VNiGa (F-43m) | r²SCAN | calculated density 7.10 g/cm3 | E_compound − E_competing phases 90 meV per atom | cohesive energy of the solid 4.31 eV per atom
Sn₂ThCa₂As₄ (P3̄m1) | r2SCAN+rVV10 | calculated density 5.92 g/cm3 | E_compound − E_competing phases -1 meV per atom | cohesive energy of the solid 4.39 eV per atom | density of states at the Fermi level 0.13 per eV per atom
InBaTeF (P4/nmm) | r2SCAN+rVV10 | calculated density 5.73 g/cm3 | cohesive energy of the solid 4.17 eV per atom
LuIrAl (Pnma) | r²SCAN | calculated density 11.97 g/cm3 | E_compound − E_competing phases -22 meV per atom | cohesive energy of the solid 6.07 eV per atom | density of states at the Fermi level 0.49 per eV per atom
Ba₃AsI₃ perovskite | r2SCAN+rVV10 | calculated density 4.49 g/cm3 | E_compound − E_competing phases 74 meV per atom | cohesive energy of the solid 3.84 eV per atom
InLiCl₄ (P2/c) | r2SCAN+rVV10 | calculated density 3.28 g/cm3 | E_compound − E_competing phases 20 meV per atom | cohesive energy of the solid 3.25 eV per atom
Na₃H₃O₂ (Cm) | r²SCAN | calculated density 2.00 g/cm3 | cohesive energy of the solid 3.12 eV per atom
PtRhMgSc (F4̄3m) | r²SCAN | calculated density 9.53 g/cm3 | E_compound − E_competing phases -9 meV per atom | cohesive energy of the solid 5.22 eV per atom | density of states at the Fermi level 0.42 per eV per atom
Ac₂SrTe₃ (Immm) | r2SCAN+rVV10 | calculated density 6.93 g/cm3 | E_compound − E_competing phases 20 meV per atom | cohesive energy of the solid 4.69 eV per atom | density of states at the Fermi level 0.45 per eV per atom
AcScO3 (R-3c) | r²SCAN | calculated density 7.67 g/cm3 | E_compound − E_competing phases 7 meV per atom | cohesive energy of the solid 7.03 eV per atom
ordered BiI₀.₅Br₀.₅ (C2/m) | r2SCAN+D4 | calculated density 6.66 g/cm3 | E_compound − E_competing phases 17 meV per atom
Ni₆Co₆PuB₆ (R3̄m) | r²SCAN | calculated density 9.04 g/cm3 | E_compound − E_competing phases 7 meV per atom | cohesive energy of the solid 5.38 eV per atom | density of states at the Fermi level 0.65 per eV per atom
TiSrTeO₆ (P312) | r²SCAN | calculated density 4.76 g/cm3 | E_compound − E_competing phases -39 meV per atom | cohesive energy of the solid 5.32 eV per atom
PtBiBa₂O₆ (Fm3̄m) | r²SCAN | calculated density 8.54 g/cm3 | E_compound − E_competing phases 64 meV per atom | cohesive energy of the solid 4.71 eV per atom | density of states at the Fermi level 0.56 per eV per atom
KAsS₂ (Cc) | r2SCAN+rVV10 | calculated density 2.64 g/cm3 | cohesive energy of the solid 3.29 eV per atom
Pd₂Zr₂RbAs₃ (P3̄m1) | r²SCAN | calculated density 6.24 g/cm3 | E_compound − E_competing phases 72 meV per atom | cohesive energy of the solid 4.48 eV per atom | density of states at the Fermi level 0.13 per eV per atom